P segregated to the (21-31) twin boundary of hcp Ru, replacing the least crowded ruthenium atom, one solute atom for every 0.93 nm² by r²SCAN (remark: this method missed its lab check) => segregation energy from a substitutional site in bulk Ru (negative if bound) -1.26 eV